Calculations on WPt5 (space group P-62m, hexagonal) with hybrid DFT (HSE06) yield a lowest Γ-point phonon frequency excluding acoustic modes (imaginary reported as negative) of 70.22 cm⁻¹.

Calculations on SrRhGe3 (space group I4mm, tetragonal) (P = 5 GPa) with SevenNet-0 (machine-learned potential) yield a lowest Γ-point phonon frequency excluding acoustic modes (imaginary reported as negative) of 59.98 cm⁻¹.